Calculated properties

[Meep, on PBEsol] rhombohedral Y2Zn17 (R-3m), gap: HSE06, wavelength: 248, period: 100, width: 30, height: 150: extinction ratio of the wire-grid polariser at a wavelength of 248 nm = 21.4 dB, wire-grid transmission for the passed polarisation at 248 nm = 58 %
[Meep, on r2SCAN] CuRh2O4 (I41/amd): extinction ratio of the wire-grid polariser at a wavelength of 248 nm = 10.8 dB, wire-grid transmission for the passed polarisation at 248 nm = 59 %
[Meep, on r2SCAN] tetragonal Sr2PdO4 (I4/mmm): extinction ratio of the wire-grid polariser at a wavelength of 248 nm = 13.6 dB, wire-grid transmission for the passed polarisation at 248 nm = 45 %
[Meep, on r2SCAN] hexagonal ScMnSi (P-62m): extinction ratio of the wire-grid polariser at a wavelength of 248 nm = 29.0 dB, wire-grid transmission for the passed polarisation at 248 nm = 44 %
[Meep, on r2SCAN with the gap of HSE06] triclinic Cs2U3O8(TeO3)2 (P-1): extinction ratio of the wire-grid polariser at a wavelength of 248 nm = 8.3 dB, wire-grid transmission for the passed polarisation at 248 nm = 70 %
[Meep, on r2SCAN] Ti6VIr5 (Cmmm): extinction ratio of the wire-grid polariser at a wavelength of 248 nm = 32.1 dB, wire-grid transmission for the passed polarisation at 248 nm = 54 %
[Meep, on r2SCAN] tetragonal ScPt6Sn (P4/mmm): extinction ratio of the wire-grid polariser at a wavelength of 248 nm = 27.1 dB, wire-grid transmission for the passed polarisation at 248 nm = 47 %
[an index that was given by hand] cubic Sc4Ag3Ga (Im-3m), gap: HSE06, wavelength: 248, period: 100, width: 30, height: 150 (remark: with an index that was given by hand): extinction ratio of the wire-grid polariser at a wavelength of 248 nm = 14.2 dB, wire-grid transmission for the passed polarisation at 248 nm = 41 %, film n at 248 nm = 1.51, extinction coefficient κ of the film at a wavelength of 248 nm = 1.29